Calculated properties

r2SCAN+rVV10 predicts that SrTeO3 [P21/c] has a computed bandgap of 4.04 eV.

r2SCAN+rVV10 gives PbPtBr6 [C2/c] a heat of formation of -0.62 eV/atom.

r2SCAN+rVV10 gives NaSn6Ge24MoTe32(010) surface [Cm] (remark: perhaps lowered by a distortion) a surface formation energy of 0.45 J m⁻².

r2SCAN gives the (0001) surface of In2Ti6N7 [P63/mmc] a work function φ of 3.25 eV.

r2SCAN gives AgCuI2 [I-42d] an atomic volume of 31.1 Å³/atom.

r2SCAN predicts that Ba4Ir3Si20 [Pm-3n] has an atomic volume of 20.7 Å³/atom.

HSE06 gives KCuZrS3 [Cmcm] a heat of formation of -1.44 eV/atom.

r2SCAN gives dicalcium germanate(001) surface [Pbam] a surface formation energy of 0.80 J m⁻².

r2SCAN gives LiTi2Ta6Nb10C15S6 [P-31m] a bulk modulus B of 123 GPa.

r2SCAN gives a H interstitial defect in Zr7N8 [Fmm2] an E_b of one added H atom of 1.11 eV, a lattice volume expansion due to a single hydrogen interstitial of -0.5 Å^3 and a change in total magnetization of the cell upon insertion of one H atom of 0.00 μB.

r2SCAN gives CoNi3 [I4/mmm] a modulus of elasticity in shear of 99 GPa and a modulus of elasticity in tension of 258 GPa.

HSE06 predicts that Ti8Ge15RuO48 [P1] has an atomic volume of 12.9 Å³/atom.

r2SCAN+rVV10 predicts that BiIn3Te4 [Pm-3m] has a magnetization M of 0.00 Bohr magnetons per atom.

DD-r2SCANH with spin-orbit coupling gives LaCdAsSe [Pmmn] a minimum direct energy gap less the fundamental gap with the dielectric-dependent hybrid DD-r²SCANH of 0.20 eV.

r2SCAN gives Zn3Ga4Al3Ge3N13 [P21] a magnetization M of 0.00 Bohr magnetons per atom.

r2SCAN predicts that Ta2Nb3Te4 [C2/m] has a modulus of elasticity in shear of 27 GPa and a modulus of elasticity in tension of 69 GPa.